Within DFT-PBEsol, the band of the C-H stretch of CH3 bonded to N (the lower in wavenumber of 2 such; one mode per cell) at the reacting site after the step SiMe3(NMe2) → SiMe3* + NMe2* on pristine β-Si3N4(0001) (1.5 nm² per periodic cell) (remark: not checked against measurements; the product may have lower forms; rough, from few k-points) is found to have an integrated IR absorption intensity per cell, summed over both in-plane polarisations of 160 km/mol.

Within DD-RSH-CAM, Cu on Si's site in HfSiO4 [I41/amd] is found to have a r_min(Cu–O), charge state q = +1 of 1.74 Å, a displacement of Cu from the lattice site in charge state +1 of 0.50 Å, a r_min(Cu–O), charge state q = 0 of 1.73 Å, a displacement of Cu from the lattice site in charge state 0 of 0.24 Å, a r_min(Cu–O), charge state q = -1 of 1.78 Å and a displacement of Cu from the lattice site in charge state -1 of 0.01 Å.

Within DD-PBE0 on HSE06 geometries, a F_O-F_i pair in monoclinic zirconia (charge +1, spin 1/2, on the O site with 3 Zr at a mean 2.09 Å, about C1 symmetry, nucleus: Zr with 7 O at 2.06 to 2.27 Å, 2.16 Å from the atom with the most spin) (remark: the isotropic part is numerically unsure by about 3 MHz; the isotropic part lacks core polarization) is found to have an a_iso(⁹¹Zr) of 9.26 MHz.

One impact of a neutral 35 eV Ar atom on Cl/Si0.5Ge0.5(100)-(2×1) at a coverage of 1 Cl per dimer atom (incidence normal to the surface, impact site 0.1 Å from the uppermost Si atom, passing 0.64 Å from Cl sitting 1.9 Å above the top and 0.10 Å from Si sitting at the top, target at 0 K) was studied in DFT-r2SCAN (remark: not checked against measurements; the slab is thin for this impact; one trajectory, not a mean), where its net energy change of the relaxed slab plus any departed species at rest, relative to the pristine slab and the free projectile equals 5.28 eV.

S on N's site with added H near the interface of Si3N4 on the polar faces of GaN (in the GaN, 3.9 Å away from interface 1 with Si3N4, gallium face (0001)) was studied in DFT-HSE06 (remark: one site in one model; a metastable level; this method missed its lab check), where its thermodynamic charge-state transition energy (+2/+1) from the valence band top of GaN equals 3.21 eV and its thermodynamic charge-state transition energy (+1/0) from the valence band top of GaN equals 2.08 eV.

Within HISS, O interstitial near the amorphous ZrO2/amorphous Al2O3 interface (1.5 Å into the amorphous Al2O3 from interface 1, bonded to 1 Al + 3 Zr at charge +2, bonded to 3 Al + 1 Zr at charge -2, Fermi level at the VBM of amorphous ZrO2, against O2 molecules) (remark: one site in one model; not checked against measurements) is found to have a formation energy, charge state 0 of 0.44 eV.

Within LAK on r2SCAN geometries, an O atom (bonded to 2 In and 2 Zn; 3.83 Å from the defect) at interstitial H (charge -1; as a hydroxyl; nearest metals Zn at 2.7 Å, In at 2.7 Å, Zn at 2.8 Å, Zn at 3.1 Å and Zn at 3.1 Å) in amorphous indium zinc oxide with an atomic In:Zn ratio of 1:2 (remark: such values missed their lab check; a learned potential made the glass; it may ionize in a larger cell; metals trap two of the electrons, and in HSE06 such forms are almost never as stable as charge +1; includes a lasting rearrangement of the glass) is found to have a C_Q (e²qQ/h) of ¹⁷O of 2.77 MHz.

Within RPBE, a Cl_Se-O_Se pair in 2H-tungsten diselenide (2H polytype, lattice fixed to experiment, defect charge 0, point group Cs) is found to have an average O–W bond length (3 bonds of the defect O, 72-site supercell, single k-point) of 2.071 Å and an average Cl–W bond length (2 bonds of the defect Cl, 72-site supercell, single k-point) of 2.512 Å.